Simulation summary

Calculations on HfSn2GeO8 in Imm2 with PBE+U yield a calculated band-gap energy of 1.3 eV.

As measured, ZrO2 (phase not stated) has a band gap of 5.8 eV. With PBE, we obtain for rutile-type ZrO2 a calculated band-gap energy of 3.7 eV.